Q: What does AM05 give for tetragonal GaRu8 (I4/mmm, No. 139) (remark: doubtful: it includes the strain energy of another functional's geometry)?
A: The ΔH_f is 0.03 eV atom⁻¹.